Calculated properties

We ran HSE06 on Cd on In's site next to interstitial H in zinc-blende InP in F-43m (in its lowest form at each charge) and found that its change in formation energy at a hydrostatic volume change of -1.5% (charge 0) is 75 meV, its change in formation energy at a hydrostatic volume change of +1.5% (charge 0) is -74 meV, its change in formation energy at -2% biaxial strain in the (001) plane in the most favourable orientation (charge 0) is 75 meV, its change in formation energy at +2% biaxial strain in the (001) plane in the most favourable orientation (charge 0) is -104 meV, its change in formation energy at -1% strain under uniaxial stress along [110] in the most favourable orientation (charge 0) is 18 meV and its change in formation energy at +1% strain under uniaxial stress along [110] in the most favourable orientation (charge 0) is -31 meV. We ran HSE06 on a scandium atom occupying a hafnium lattice site paired with a vacancy on the oxygen sublattice in monoclinic HfO2 (lowest-energy configuration for each charge state) (remark: not checked against measurements) and found that its change in formation energy at a hydrostatic volume change of -1.5% (charge +1, Fermi level at the valence band top) is -21 meV, its change in formation energy at a hydrostatic volume change of +1.5% (charge +1, Fermi level at the valence band top) is 8 meV, its change in formation energy at -2% biaxial strain in the (001) plane (charge +1, Fermi level at the valence band top) is -124 meV, its change in formation energy at +2% biaxial strain in the (001) plane (charge +1, Fermi level at the valence band top) is -1 meV, its change in formation energy at -1% strain under uniaxial stress along [100] (charge +1, Fermi level at the valence band top) is -20 meV and its change in formation energy at +1% strain under uniaxial stress along [100] (charge +1, Fermi level at the valence band top) is 15 meV. We ran HSE06 on a boron atom occupying an aluminum lattice site paired with a zirconium atom occupying an aluminum lattice site in wurtzite AlN in P63mc, hexagonal (lowest-energy configuration for each charge state) (remark: not checked against measurements) and found that its change in formation energy at a hydrostatic volume change of -1.5% (charge +1, Fermi level at the valence band top) is -43 meV, its change in formation energy at a hydrostatic volume change of +1.5% (charge +1, Fermi level at the valence band top) is 42 meV, its change in formation energy at -2% biaxial strain in the (001) plane (charge +1, Fermi level at the valence band top) is -165 meV, its change in formation energy at +2% biaxial strain in the (001) plane (charge +1, Fermi level at the valence band top) is 130 meV, its change in formation energy at -1% strain under uniaxial stress along [100] in the most favourable orientation (charge +1, Fermi level at the valence band top) is -40 meV and its change in formation energy at +1% strain under uniaxial stress along [100] in the most favourable orientation (charge +1, Fermi level at the valence band top) is 12 meV. We ran HSE06 on a silicon atom occupying a hafnium lattice site paired with a tantalum atom occupying a hafnium lattice site in HfO4Zr in Pc, monoclinic (ordered alloy, ground-state structure in each charge state) (remark: not checked against measurements) and found that its change in formation energy at a hydrostatic volume change of -1.5% (charge -1, Fermi level at the valence band top) is 39 meV, its change in formation energy at a hydrostatic volume change of +1.5% (charge -1, Fermi level at the valence band top) is -47 meV, its change in formation energy at -2% biaxial strain in the (001) plane (charge -1, Fermi level at the valence band top) is 222 meV, its change in formation energy at +2% biaxial strain in the (001) plane (charge -1, Fermi level at the valence band top) is -338 meV, its change in formation energy at -1% strain under uniaxial stress along [100] (charge -1, Fermi level at the valence band top) is 48 meV and its change in formation energy at +1% strain under uniaxial stress along [100] (charge -1, Fermi level at the valence band top) is -68 meV. We ran HSE06 on a fluorine atom occupying an oxygen lattice site paired with a germanium atom occupying a zirconium lattice site in monoclinic O2Zr in P21/c, monoclinic (lowest-energy configuration for each charge state) (remark: not checked against measurements) and found that its change in formation energy at a hydrostatic volume change of -1.5% (charge +1, Fermi level at the valence band top) is -24 meV, its change in formation energy at a hydrostatic volume change of +1.5% (charge +1, Fermi level at the valence band top) is 0 meV, its change in formation energy at -2% biaxial strain in the (001) plane (charge +1, Fermi level at the valence band top) is -424 meV, its change in formation energy at +2% biaxial strain in the (001) plane (charge +1, Fermi level at the valence band top) is 180 meV, its change in formation energy at -1% strain under uniaxial stress along [100] (charge +1, Fermi level at the valence band top) is -47 meV and its change in formation energy at +1% strain under uniaxial stress along [100] (charge +1, Fermi level at the valence band top) is 45 meV. When beryllium at a substitutional site paired with silicon at a substitutional site in diamond (C) (lowest-energy configuration for each charge state) is calculated with HSE06, the change in formation energy at a hydrostatic volume change of -1.5% (charge -1, Fermi level at the valence band top) is 498 meV, the change in formation energy at a hydrostatic volume change of +1.5% (charge -1, Fermi level at the valence band top) is -493 meV, the change in formation energy at -2% biaxial strain in the (001) plane in the most favourable orientation (charge -1, Fermi level at the valence band top) is 998 meV, the change in formation energy at +2% biaxial strain in the (001) plane in the most favourable orientation (charge -1, Fermi level at the valence band top) is -1431 meV, the change in formation energy at -1% strain under uniaxial stress along [110] in the most favourable orientation (charge -1, Fermi level at the valence band top) is 159 meV and the change in formation energy at +1% strain under uniaxial stress along [110] in the most favourable orientation (charge -1, Fermi level at the valence band top) is -418 meV. We ran HSE06 on Ag on Zn's site next to Cl on S's site in zinc-blende ZnS in F-43m (in its lowest form at each charge) (remark: not checked against measurements) and found that its change in formation energy at a hydrostatic volume change of -1.5% (charge +1, Fermi level at the valence band top) is 100 meV, its change in formation energy at a hydrostatic volume change of +1.5% (charge +1, Fermi level at the valence band top) is -99 meV, its change in formation energy at -2% biaxial strain in the (001) plane in the most favourable orientation (charge +1, Fermi level at the valence band top) is 107 meV, its change in formation energy at +2% biaxial strain in the (001) plane in the most favourable orientation (charge +1, Fermi level at the valence band top) is -90 meV, its change in formation energy at -1% strain under uniaxial stress along [110] in the most favourable orientation (charge +1, Fermi level at the valence band top) is 40 meV and its change in formation energy at +1% strain under uniaxial stress along [110] in the most favourable orientation (charge +1, Fermi level at the valence band top) is -36 meV. We ran HSE06 on N on O's site next to N on O's site in rhombohedral LaAlO3 in R-3c (in its lowest form at each charge) (remark: rough, as the host's stress is far from linear; the supercell may bias an open shell's anisotropy; not checked against measurements) and found that its change in formation energy at a hydrostatic volume change of -1.5% (charge +2, Fermi level at the valence band top) is 189 meV, its change in formation energy at a hydrostatic volume change of +1.5% (charge +2, Fermi level at the valence band top) is -193 meV, its change in formation energy at +2% biaxial strain in the (001) plane (charge +2, Fermi level at the valence band top) is -354 meV, its change in formation energy at -1% strain under uniaxial stress along [100] in the most favourable orientation (charge +2, Fermi level at the valence band top) is 190 meV and its change in formation energy at +1% strain under uniaxial stress along [100] in the most favourable orientation (charge +2, Fermi level at the valence band top) is -2 meV.